DFT results

## a-GeSe<sub>2</sub>, one HCl molecule, transition state with closest guest–host pair H···Se at 2.02 Å, in one cell's bottleneck centred 1.99 Å from the nearest atom of the glass without the guest
r²SCAN+rVV10 results
remark: a learned potential made the glass; a lower path may be missing
guest harm. vib. freq. (highest, glass fixed): 2170 cm⁻¹
2nd highest harmonic frequency of the guest (host atoms fixed): 520 cm⁻¹
harmonic vibrational frequency of the guest's 3rd highest mode with the glass atoms frozen: 470 cm⁻¹
4th highest guest harmonic frequency in the frozen-host approximation: 210 cm⁻¹
5th highest guest harmonic frequency in the frozen-host approximation: 110 cm⁻¹

## amorphous SiBCN with 8% H (modelled as Si28B24N54C8H10), one NO molecule, at one cell's bottleneck, in a ring of 5 Si, 2 B and 7 N atoms, centred 1.27 Å from the nearest atom of the undisturbed glass, closest contact N to H 2.08 Å, at the transition state
r²SCAN+rVV10 results
remark: the glass is a bond-switching model; the search can miss sites where the gas takes an electron or reacts; for the intact gas, which may also react with the glass
guest harm. vib. freq. (highest, glass fixed): 1770 cm⁻¹
2nd highest harmonic frequency of the guest (host atoms fixed): 410 cm⁻¹
harmonic vibrational frequency of the guest's 3rd highest mode with the glass atoms frozen: 240 cm⁻¹
4th highest guest harmonic frequency in the frozen-host approximation: 210 cm⁻¹
5th highest guest harmonic frequency in the frozen-host approximation: 190 cm⁻¹

## a-TiSi<sub>2</sub>O<sub>6</sub>, one CH4 molecule, solute at rest in its lowest-energy site in one amorphous cell, centred 2.75 Å from the nearest atom of the solute-free host, minimum solute–host separation r(H–O) = 2.48 Å
r²SCAN+rVV10 results
remark: a learned potential made the glass; bonds of the glass change; counted from a lower form of the glass
guest harm. vib. freq. (highest, glass fixed): 3190 cm⁻¹
2nd highest harmonic frequency of the guest (host atoms fixed): 3170 cm⁻¹
harmonic vibrational frequency of the guest's 3rd highest mode with the glass atoms frozen: 3150 cm⁻¹
4th highest guest harmonic frequency in the frozen-host approximation: 3040 cm⁻¹
5th highest guest harmonic frequency in the frozen-host approximation: 1560 cm⁻¹
6th highest guest harmonic frequency in the frozen-host approximation: 1540 cm⁻¹

## a-GeS<sub>2</sub>, one NH3 molecule, solute at rest in its lowest-energy site in one amorphous cell, centred 2.14 Å from the nearest atom of the solute-free host, minimum solute–host separation r(N–Ge) = 1.99 Å
r²SCAN+rVV10 results
remark: a learned potential made the glass; bonds of the glass change
guest harm. vib. freq. (highest, glass fixed): 3460 cm⁻¹
2nd highest harmonic frequency of the guest (host atoms fixed): 3250 cm⁻¹
harmonic vibrational frequency of the guest's 3rd highest mode with the glass atoms frozen: 3170 cm⁻¹
4th highest guest harmonic frequency in the frozen-host approximation: 1590 cm⁻¹
5th highest guest harmonic frequency in the frozen-host approximation: 1560 cm⁻¹
6th highest guest harmonic frequency in the frozen-host approximation: 1310 cm⁻¹

## a-GeO<sub>2</sub>, one H2O molecule, transition state with closest guest–host pair H···O at 1.93 Å, in one cell's bottleneck centred 2.01 Å from the nearest atom of the glass without the guest
r²SCAN+rVV10 results
remark: a learned potential made the glass; one of the path's saddles is unconfirmed, so the barrier may be too low; a lower path may be missing
7th highest guest harmonic frequency in the frozen-host approximation: 230 cm⁻¹
8th highest guest harmonic frequency in the frozen-host approximation: 210 cm⁻¹

## a-HfAl<sub>2</sub>O<sub>5</sub>, one triplet O2 molecule, at one cell's bottleneck, in a ring of 4 Al, 1 Hf and 5 O atoms, centred 1.74 Å from the nearest atom of the undisturbed glass, closest contact O to O 2.27 Å, at the transition state
r²SCAN+rVV10 results
remark: a learned potential made the glass; the search can miss sites where the gas takes an electron or reacts; for the intact gas, which may also react with the glass
guest harm. vib. freq. (highest, glass fixed): 1390 cm⁻¹
2nd highest harmonic frequency of the guest (host atoms fixed): 420 cm⁻¹
harmonic vibrational frequency of the guest's 3rd highest mode with the glass atoms frozen: 340 cm⁻¹
4th highest guest harmonic frequency in the frozen-host approximation: 310 cm⁻¹
5th highest guest harmonic frequency in the frozen-host approximation: 230 cm⁻¹

## amorphous In2O3, one H2O molecule, at one cell's lowest site, centred 2.3 Å from the nearest atom of the undisturbed glass, closest contact H to O 1.50 Å, at rest
r²SCAN+rVV10 results
remark: a learned potential made the glass; for the intact gas, which may also react with the glass; the energy may include a settling of the glass
7th highest guest harmonic frequency in the frozen-host approximation: 480 cm⁻¹
8th highest guest harmonic frequency in the frozen-host approximation: 290 cm⁻¹
9th highest guest harmonic frequency in the frozen-host approximation: 220 cm⁻¹

## a-MgAl<sub>2</sub>O<sub>4</sub>, one H2O molecule, solute at rest in its lowest-energy site in one amorphous cell, centred 2.02 Å from the nearest atom of the solute-free host, minimum solute–host separation r(H–O) = 1.50 Å
r²SCAN+rVV10 results
remark: a learned potential made the glass; bonds of the glass change; for the intact gas, which may also react with the glass
guest harm. vib. freq. (highest, glass fixed): 3620 cm⁻¹
2nd highest harmonic frequency of the guest (host atoms fixed): 2580 cm⁻¹
harmonic vibrational frequency of the guest's 3rd highest mode with the glass atoms frozen: 1520 cm⁻¹
4th highest guest harmonic frequency in the frozen-host approximation: 1120 cm⁻¹
5th highest guest harmonic frequency in the frozen-host approximation: 780 cm⁻¹
6th highest guest harmonic frequency in the frozen-host approximation: 670 cm⁻¹

## borosilicate glass with four B to 15 Si (modelled as Si30B8O72), one CO2 molecule, at one cell's lowest site, centred 2.96 Å from the nearest atom of the undisturbed glass, closest contact O to B 2.79 Å, at rest
r²SCAN+rVV10 results
remark: the glass is a bond-switching model
7th highest guest harmonic frequency in the frozen-host approximation: 80 cm⁻¹
8th highest guest harmonic frequency in the frozen-host approximation: 60 cm⁻¹
9th highest guest harmonic frequency in the frozen-host approximation: 40 cm⁻¹

## a-La<sub>2</sub>Si<sub>2</sub>O<sub>7</sub>, one H2 molecule, solute at rest in its lowest-energy site in one amorphous cell, centred 2.95 Å from the nearest atom of the solute-free host, minimum solute–host separation r(H–O) = 2.68 Å
r²SCAN+rVV10 results
remark: a learned potential made the glass
guest harm. vib. freq. (highest, glass fixed): 4230 cm⁻¹
2nd highest harmonic frequency of the guest (host atoms fixed): 530 cm⁻¹
harmonic vibrational frequency of the guest's 3rd highest mode with the glass atoms frozen: 430 cm⁻¹
4th highest guest harmonic frequency in the frozen-host approximation: 320 cm⁻¹
5th highest guest harmonic frequency in the frozen-host approximation: 260 cm⁻¹
6th highest guest harmonic frequency in the frozen-host approximation: 150 cm⁻¹

## a-WO<sub>3</sub>, one H2 molecule, transition state with closest guest–host pair H···O at 3.09 Å, in one cell's bottleneck centred 3.45 Å from the nearest atom of the glass without the guest
r²SCAN+rVV10 results
remark: a learned potential made the glass; its cells are open ones, with large voids; the top is approximate, as no saddle converged
guest harm. vib. freq. (highest, glass fixed): 4400 cm⁻¹

## a-CaMgSi<sub>2</sub>O<sub>6</sub>, one H2 molecule, at one cell's bottleneck, in a ring of 4 Ca, 1 Mg, 1 Si and 6 O atoms, centred 1.93 Å from the nearest atom of the undisturbed glass, closest contact H to O 2.01 Å, at the transition state
r²SCAN+rVV10 results
remark: a learned potential made the glass
guest harm. vib. freq. (highest, glass fixed): 4300 cm⁻¹
2nd highest harmonic frequency of the guest (host atoms fixed): 1100 cm⁻¹
harmonic vibrational frequency of the guest's 3rd highest mode with the glass atoms frozen: 940 cm⁻¹
4th highest guest harmonic frequency in the frozen-host approximation: 630 cm⁻¹
5th highest guest harmonic frequency in the frozen-host approximation: 510 cm⁻¹

## a-As<sub>2</sub>Se<sub>3</sub>, one triplet O2 molecule, solute at rest in its lowest-energy site in one amorphous cell, centred 2.86 Å from the nearest atom of the solute-free host, minimum solute–host separation r(O–Se) = 3.15 Å
r²SCAN+rVV10 results
remark: a learned potential made the glass; the search can miss sites where the gas takes an electron or reacts
guest harm. vib. freq. (highest, glass fixed): 1580 cm⁻¹
2nd highest harmonic frequency of the guest (host atoms fixed): 130 cm⁻¹
harmonic vibrational frequency of the guest's 3rd highest mode with the glass atoms frozen: 90 cm⁻¹
4th highest guest harmonic frequency in the frozen-host approximation: 90 cm⁻¹
5th highest guest harmonic frequency in the frozen-host approximation: 70 cm⁻¹
6th highest guest harmonic frequency in the frozen-host approximation: 40 cm⁻¹